{"formula": "trigonal MgCd4ZnTe6 (magnesium cadmium zinc telluride)", "sg": "P3m1", "xc": "GGA-PBEsol", "bulk modulus [GPa]": 41}
{"formula": "Si5C3", "sg": "I-42m", "case": "-1.5% uniaxial strain along [001]", "xc": "HSE06", "calculated band gap [eV]": 0.86}
{"formula": "cubic intermetallic Pd7Cd", "sg": "Fm-3m", "case": "under uniaxial strain of -1.2% in the [110] direction", "xc": "r²SCAN", "remark": "without LO-TO splitting", "highest zone-center phonon frequency [cm-1]": 223}
{"formula": "monoclinic ordered Pt3Si0.5Ge1.5", "sg": "C2/m", "case": "under uniaxial strain of +0.8% in the [100] direction", "xc": "r²SCAN", "lattice constant a [Å]": 12.40, "lattice constant b [Å]": 3.362, "lattice constant c [Å]": 7.618, "density [g/cm³]": 14.81, "mean distance to the nearest neighbour [Å]": 2.554, "shortest distance from Ge to its first shell of neighbours [Å]": 2.554}
{"formula": "Cu2InAlS2Se2", "sg": "P1", "xc": "r²SCAN", "remark": "without LO-TO splitting", "highest zone-center phonon frequency [cm-1]": 419}
{"formula": "monoclinic Ba1 Ge2 P2", "sg": "C2/m", "experimental value": "Ba1 Ge2 P2 (P42mc): density = 4.6 g/cm³ (single crystal, measured density)", "xc": "r2SCAN+rVV10", "lattice constant a [Å]": 6.788, "lattice constant b [Å]": 3.921, "lattice constant c [Å]": 9.024, "density [g/cm³]": 4.921, "mean distance to the nearest neighbour [Å]": 2.656, "mean distance from Ba to its 6 nearest neighbours [Å]": 3.168}
{"formula": "rhombohedral Al2 B1 Ga2 P5", "sg": "R3m", "xc": "rev-vdW-DF2", "mean electron effective mass [m_e]": 0.23}
{"formula": "cubic intermetallic IrRhCdGa", "sg": "F-43m", "xc": "PET-OMAD-S (machine-learned potential)", "longitudinal speed of sound in a polycrystal [km/s]": 4.557, "transverse speed of sound in a polycrystal [km/s]": 2.134, "elastic Debye temperature [K]": 291.1}
{"formula": "tetragonal Mg3SnTe4 (magnesium tin telluride)", "sg": "I-42m", "xc": "HSE06", "volume [Å³/atom]": 36.6}
{"formula": "delta-yttrium dihydride", "sg": "Fm-3m", "experimental value": "formation enthalpy = -226 kJ/mol, or -0.782 eV/atom", "xc": "rMS-RPBEl", "formation energy [eV/atom]": -0.68}
{"formula": "rhombohedral Y2PbSnO6 (yttrium lead tin oxide)", "sg": "R-3", "xc": "GGA-PBEsol", "birefringence (extraordinary less ordinary index)": -0.178}
{"formula": "hexagonal MoNb4N5 (molybdenum niobium nitride)", "sg": "P-6m2", "xc": "LDA", "density of states within about 0.2 eV of the Fermi level [states/eV per atom]": 0.230}
{"formula": "Cu2Si", "sg": "Fm-3m", "case": "on the lattice of Cu2Ge", "xc": "GGA-PBEsol", "remark": "without LO-TO splitting", "highest zone-center phonon frequency [cm-1]": 294}
{"formula": "cubic intermetallic Ta3Ga", "sg": "Pm-3n", "xc": "r²SCAN", "formation energy [eV/atom]": -0.12}
{"formula": "tetragonal intermetallic YCuAu2", "sg": "I4/mmm", "xc": "r²SCAN", "formation energy [eV/atom]": -0.54}
{"formula": "SnGeSi", "sg": "P3m1", "xc": "GGA-PBEsol", "remark": "without LO-TO splitting", "highest zone-center phonon frequency [cm-1]": 394}
{"formula": "tetragonal ordered Ca0.25Sr0.75S", "sg": "P4/mmm", "xc": "LDA", "elastic Debye temperature [K]": 369.1}
{"formula": "orthorhombic CaCuGa2Si (calcium copper gallium silicide)", "sg": "Imm2", "xc": "mBEEF", "density of states within about 0.2 eV of the Fermi level [states/eV per atom]": 0.195}
{"formula": "orthorhombic IrC2 (iridium carbide)", "sg": "Immm", "case": "in the IrB2 lattice", "xc": "r²SCAN", "density of states within about 0.4 eV of the Fermi level [states/eV per atom]": 0.459, "highest zone-centre vibration of the computed cell [cm⁻¹]": 1036}
{"formula": "trigonal Mo1 Si5 Sn6", "sg": "P3m1", "xc": "GGA-PBEsol", "calculated band gap [eV]": 0.00}
{"formula": "Ga3AlSbAs3", "sg": "Pmm2", "xc": "evGW@r2SCAN", "calculated band gap [eV]": 1.37}
{"formula": "rhombohedral Ge1 S2 Sb2 Te2", "sg": "R3m", "case": "+3.6% [11-20]/[0001] shear strain", "xc": "r2SCAN+rVV10", "remark": "doubtful: two programs disagree under rVV10", "longest distance from S to its first shell of neighbours [Å]": 2.916}
{"formula": "KAlC2O6", "sg": "R-3", "xc": "GGA-PBEsol", "static dielectric constant": 6.2}
{"formula": "hexagonal intermetallic LiSr2CuBi2", "sg": "P-6m2", "xc": "HSE06", "calculated band gap [eV]": 0.42}